Computed values

With r2SCAN+rVV10, we obtain for the reaction Si-O + H2S → Si-SH + H-O of one molecule with one Si-O bond in a-SiOCN (11 at.% H, Si40O40N18C10H14 supercell) (at one 1.66 Å bond picked as typical, with the attacked Si bonded to 2 O, 1 N and 1 C, and the leaving O to 2 Si at an angle of 120° to the bond) (remark: this method missed its lab check on reaction energies; the glass is a bond-switching model; the attacked bond doesn't fully break) a ΔGr (T = 25 °C, pi = 1 bar for every gas) of 2.99 eV, a ΔGr (T = 400 °C, pi = 1 bar for every gas) of 3.62 eV and a ΔGr (T = 900 °C, pi = 1 bar for every gas) of 4.41 eV.